compound & space group & functional & formation energy [eV/atom] \\
\hline
Pt$_3$Rh$_3$Al$_2$ & Pmmm & MACE-MPA-0 (machine-learned potential) & -0.6 \\
perovskite cesium calcium hydride & - & DFT (PBEsol) & -0.4 \\